Cl_Sc at the Σ5 (210)[001] STGB in L1₂ Al3Sc, one segregated atom for every 1.12 nm² of boundary / RPBE (remark: not checked against measurements; the solute relaxes over 1 Å off that site) / minimum segregation energy over all sites, relative to a substitutional site in bulk Al3Sc (negative if bound): -1.02 eV